First-principles data

silver tin antimonide (AgSn2Sb3) (Cc), neutral tin vacancy (V_Sn) (site 1 of 2), 36-atom cell
functional: LDA
remark: doubtful: a label or description may not fit the structure that was computed
DOS near E_F (about ±0.4 eV): 0.247 states/eV per atom

V-Ni compound V7Ni (Im-3m), neutral vanadium vacancy (Vac_V) (next to 2 Ni and 6 V), 32-atom cell
functional: HSE06
DOS near E_F (about ±0.4 eV): 0.878 states/eV per atom

Pt-Al compound Pt3Al (Pm-3m), gold substitutional on platinum (Au_Pt), 1 in 24
functional: r2SCAN
DOS near E_F (about ±0.4 eV): 0.567 states/eV per atom

RbCuF3 (I4/mcm)
functional: PBEsol
DOS near E_F (about ±0.4 eV): 0.287 states/eV per atom
frequency of the highest optical mode at Γ in the computed cell: 461.5 1/cm

ScZrCoGe2 (C2/m)
functional: HSE06
DOS near E_F (about ±0.4 eV): 0.355 states/eV per atom

Zr6N2O (Pnnm), neutral oxygen vacancy (V_O), 36-atom cell
functional: PBEsol
DOS near E_F (about ±0.4 eV): 0.713 states/eV per atom

yttrium tin carbide (Y2SnC) (R-3m)
functional: SCAN+rVV10
DOS near E_F (about ±0.4 eV): 0.269 states/eV per atom

Ru-Pd-Ga compound Ru5PdGa6 (C2/m), zinc substitutional on gallium (Zn_Ga) (next to 6 Ga, 1 Pd and 7 Ru), 1 in 12
functional: optPBE-vdW
DOS near E_F (about ±0.4 eV): 0.701 states/eV per atom

Ga2Al2AsSb3 (P3m1)
functional: optPBE-vdW
DOS near E_F (about ±0.4 eV): 0.049 states/eV per atom

RuB2 (ruthenium diboride) (Pmmn), silicon substitutional on ruthenium (Si_Ru), 1 in 8
functional: HSE06
DOS near E_F (about ±0.4 eV): 0.168 states/eV per atom

lanthanum vanadium platinum silicide (La2VPt3Si4) (P-4m2)
functional: PBEsol
DOS near E_F (about ±0.4 eV): 0.569 states/eV per atom
spin polarization near the Fermi level: 16.93 %
highest spin magnetic moment among all atomic sites: 1.062 Bohr magnetons

palladium germanide (Pd8Ge) (I4/mmm), neutral palladium vacancy (V_Pd) (next to 2 Ge and 10 Pd), 27-atom cell
functional: HSE12s
DOS near E_F (about ±0.4 eV): 0.708 states/eV per atom

L21 HfAu2In, cadmium substitutional on indium (Cd_In), 1 in 8
functional: r2SCAN
DOS near E_F (about ±0.4 eV): 0.269 states/eV per atom

HfSb2 (I4/mcm), Ta substituting for Hf, 1 in 8
functional: PBEsol
DOS near E_F (about ±0.4 eV): 0.375 states/eV per atom

niobium vanadium carbide (NbV2C2) (R-3m), neutral carbon vacancy (Vac_C), 35-atom cell
functional: rev-vdW-DF2
DOS near E_F (about ±0.4 eV): 0.540 states/eV per atom

Mg-Sc-Au-Al compound MgScAu4Al2 (R-3m)
functional: r2SCAN
DOS near E_F (about ±0.4 eV): 0.357 states/eV per atom

ytterbium rhodium germanide (Yb4Rh7Ge6) (Im-3m), neutral rhodium vacancy (V_Rh) (4-fold site), 34-atom cell
functional: PBEsol
remark: doubtful
DOS near E_F (about ±0.4 eV): 3.354 states/eV per atom
M_tot per cell: 1.302 Bohr magnetons

Mg-Ir-Ag-In compound MgIrAgIn (F-43m), neutral iridium vacancy (V_Ir), 32-atom cell
functional: r2SCAN
DOS near E_F (about ±0.4 eV): 0.338 states/eV per atom

Ba-Cu-Zn compound Ba2Cu4Zn5 (C2/m), platinum substitutional on copper (Pt_Cu) (next to 2 Cu and 4 Zn), 25% Pt
functional: r2SCAN
DOS near E_F (about ±0.4 eV): 0.409 states/eV per atom

1T-titanium diselenide (P-3m1), molybdenum substitutional on titanium (Mo_Ti), 1 in 9
functional: vdW-DF-C09
DOS near E_F (about ±0.4 eV): 0.442 states/eV per atom
M_tot per cell: 0.001 Bohr magnetons
highest spin magnetic moment among all atomic sites: 0.001 Bohr magnetons

Pt-Cu compound Pt7Cu (Fm-3m), lead substitutional on platinum (Pb_Pt) (next to 2 Cu and 10 Pt), 14.3% Pb
functional: r2SCAN
DOS near E_F (about ±0.4 eV): 0.681 states/eV per atom

TbIr3B2 (P6/mmm), C substituting for B, 1 in 12
functional: r2SCAN
DOS near E_F (about ±0.4 eV): 0.380 states/eV per atom
spin polarization near the Fermi level: -20.84 %
M_tot per cell: 35.95 Bohr magnetons
highest spin magnetic moment among all atomic sites: 5.826 Bohr magnetons

Ag5Cu2 (I4/mmm), Li substituting for Ag (site 3 of 3), 1 in 25
functional: r2SCAN+D4
DOS near E_F (about ±0.4 eV): 0.270 states/eV per atom

NbW3S3Se5 (Pm)
functional: GFN1-xTB (tight binding)
DOS near E_F (about ±0.4 eV): 0.371 states/eV per atom

Ru-Pt-Pd compound RuPt4Pd3 (I4/mmm), neutral palladium on the ruthenium site (Pd_Ru), 32-atom cell
functional: HSE06
DOS near E_F (about ±0.4 eV): 1.060 states/eV per atom

Ta-Ag-Ir compound Ta12Ag2Ir13 (C2), far pair
functional: HSE06
DOS near E_F (about ±0.4 eV): 0.387 states/eV per atom

MAX-phase Ti2GaN
functional: N12
DOS near E_F (about ±0.4 eV): 0.461 states/eV per atom

Ca-Pd-Ag compound Ca3Pd2Ag (P4/mmm)
functional: PBEsol
DOS near E_F (about ±0.4 eV): 0.409 states/eV per atom

Hf2Si (dihafnium silicide) (I4/mcm), platinum substitutional on hafnium (Pt_Hf), 1 in 16
functional: HSE06
DOS near E_F (about ±0.4 eV): 0.415 states/eV per atom

Ru-Co-Ni compound RuCo4Ni2 (I4mm)
functional: PBEsol
DOS near E_F (about ±0.4 eV): 1.307 states/eV per atom
spin polarization near the Fermi level: -39.80 %
highest spin magnetic moment among all atomic sites: 1.712 Bohr magnetons

Zr3Fe2CoGa3 (P-6)
functional: PBEsol
DOS near E_F (about ±0.4 eV): 0.866 states/eV per atom
ΔE_mix vs. P-62m ZrCoGa and P-62m ZrFeGa: -0.641 meV/atom

Pd20Te7 (R-3)
functional: SCAN+rVV10
DOS near E_F (about ±0.4 eV): 0.418 states/eV per atom